Calculated properties

compound & space group & method & calculated bandgap [eV] \\
\hline
ordered WS₁.₅Se₀.₅ & P3m1, #156 & PBE0@PBE & 1.9 \\